Calculated properties

Q: What does PET-OMat-S (machine-learned potential) give for N₂TaW in P3m1 (+2% biaxial strain parallel to (112̄0))?
A: The V/N is 12.7 Å^3/atom.